formula; symmetry; system; expt.; method; remark; result
ThP2S6; P42/m; (101) surface, 11.3 Å film; -; HISS; -; CBM depth below vacuum 4.01 eV
BaZrO₃ (BZO); I4/mcm; zirconium-site sodium (Na_Zr), on 1 of 8 sublattice sites; undoped BaZrO3 (cubic perovskite, Pm-3m): band gap = 5.3 eV; HSE06; doubtful: the cell isn't fully relaxed; "calculated widest gap in the density of states around EF 3.613 eV; calculated gap between the highest occupied and lowest unoccupied levels 0.000 eV; M_tot per cell 3 Bohr magnetons; largest local spin magnetic moment μ_spin 0.455 Bohr magnetons"
SnNiNb; P6₃/mmc; tin-site zinc (Zn_Sn), on 1 of 12 sublattice sites; -; HSE06; -; density of states within about 0.4 eV of the Fermi energy 0.415 states/eV per atom
Sn₂Ca₃O₇; Cmc2₁; oxygen-site nitrogen (N_O) (next to 2 Ca and 2 Sn), on 1 of 14 sublattice sites; -; optB88-vdW; doubtful: it includes the strain energy of another functional's geometry; energy of substitution 4.75 eV
HfSSe; C2/c; -; -; r²SCAN+D3(BJ); -; hole effective mass (harmonic mean over directions) 0.675 m_e
InCdAgSe₃; Cm; (010) face, 6.4 Å thick; -; HSE06; -; ionisation energy 6.01 eV
Y₄CNSe₂; P2/m; -; -; SOGGA; -; density of states within about 0.4 eV of the Fermi energy 0.251 states/eV per atom
InCu; C2/m; -; -; SCAN+rVV10; -; density of states within about 0.4 eV of the Fermi energy 0.226 states/eV per atom